| Compound | Symmetry | Method | Remark | Elastic stiffness constant C44 [GPa] | ν_VRH |
|---|---|---|---|---|---|
| SnCaAg2S4 | #121 | SevenNet-0+D3(BJ) (machine-learned potential) | doubtful: it relaxed to a cell whose proportions differ from the given one's by over 8% | 7.13 | 0.429 |